DFT results

In1 Sb1, K_i
functional: hybrid DFT (HSE06)
shortest K–In bond length, q = +1: 3.05 Å